When P42/mnm CrO2(100) on Cmcm HfSi2(001) is calculated with r2SCAN+rVV10, the work of separation is 2.86 J/m², the shortest interatomic distance across the interface is 1.64 Å and the ΔΦ (film relative to the substrate) is 2.10 eV. We ran HSE06 with r2SCAN's spin-orbit shift on ZrSeS on Mo0.25W0.75Se2 and found that its theoretical band gap of the bottom layer is 1.741 eV and its theoretical band gap of the top layer is 1.376 eV. We ran r2SCAN+rVV10 with HSE06 band edges on Pnma GeSe(100) on P-3m1 HfS2(0001) and found that its VBO (film relative to the substrate) is 1.28 eV and its CBO (film relative to the substrate) is 0.76 eV. We ran r2SCAN+rVV10 with HSE06 band edges on Fm-3m Co(100) on Pa-3 FeS2(100) (remark: this method failed a lab check: a barrier's change between two metals on one substrate) and found that its electron barrier height is 0.34 eV and its hole barrier height is 1.90 eV.